With DFT-r2SCAN, we obtain for Ba2Pt2Al3 in C2/m a mean distance from Ba to its 15 nearest neighbours of 3.636 Å.